Neutral antisite Ga on the In sublattice (GaIn) in BaIn₄Ga₃ (space group #123) (32-atom cell, from the pure elements) was studied in r2SCAN, where its defect formation energy equals 0.10 eV.
A Pt substitutional on Ni (PtNi) (site 1 of 3) in CoNi₃CuAl₅ (space group #99) (1 in 12) was studied in PBEsol, where its lattice constant a equals 2.871 Å, its lattice constant c equals 14.55 Å, its mean distance from the doped site to its 8 nearest neighbours equals 2.562 Å and its change in volume per atom equals 1.202 %.
Within PBEsol, V2MoFe (space group Fm-3m) is found to have a bulk modulus of 249 GPa.
Within HSE06, a (101)-oriented PtCuGa₄ surface (space group #123) (10.1 Å film) is found to have a density of states within about 0.2 eV of the Fermi level of 0.310 states/eV per atom.